Calculated properties

[r2SCAN+rVV10] freestanding (011)-oriented ZrO₂ thin film 8 cation layers thick, cut from the ferroelectric orthorhombic Pca2_1 phase, polar axis c, with 3 × (O added as a peroxide) on each face per 38 Å² cell (remark: not checked against measurements): percent change in the distance between cation planes 7 and 8 with respect to the bulk (counting from the positively polarized surface) = -7.3 %
[r2SCAN+rVV10] a free-standing (110) film of 8 cation layers cut from monoclinic (P21/c) Hf0.5Zr0.5O2, Hf and Zr in alternate planes, 2×1 cell, bare (remark: this method missed its lab check): relaxation of the metal-layer spacing d_7,8 compared with the bulk crystal (first layer on the side with the higher vacuum energy level) = -16.2 %